r²SCAN with half a core hole predicts that an O atom (neighbours Ga at 1.87 Å (which has 4 O), In at 2.04 Å (4 O), In at 2.20 Å (4 O); 2.53 Å from the defect) at an O vacancy (charge 0; the missing O was bonded to 3 In; nearest metals In at 1.8 Å, In at 2.0 Å, In at 2.0 Å, Ga at 3.2 Å and In at 3.6 Å) in a-InGaO (In:Ga = 1:1) (broadening of 1 eV, energy axis shifted so the ZnO peak matches experiment) (remark: such values missed their lab check; a learned potential made the glass) has an onset of the O K-edge absorption (where the cross-section reaches 0.25 Mb) of 531.01 eV, a centroid of the O K-edge absorption (over 528 to 548 eV) of 538.74 eV, a peak energy of the O K-edge absorption (1st of 3 peaks) of 533.7 eV, a peak energy of the O K-edge absorption (2nd of 3 peaks) of 536.1 eV and a peak energy of the O K-edge absorption (3rd of 3 peaks) of 540.1 eV.